Compound, Symmetry, System, Theory, Calculated band gap Eg [eV]
Cs6Sn2O7, P21/c, start: r²SCAN, GW (G0W0@r2SCAN), 4.85
Ir6Ga2B, #225, -, r2SCAN+rVV10, 0.00